| Formula | Space group | Functional | Magnetization M [μ_B/atom] |
|---|---|---|---|
| chalcopyrite CuBSe2 | I-42d | HSE06 hybrid DFT | 0.0 |
| TlNbO3 | #99 | r2SCAN meta-GGA | 0.0 |
| RaSr4 | I4/m | r2SCAN meta-GGA | 0.0 |
| NaLiGa2S4 | #82 | r2SCAN meta-GGA | 0.0 |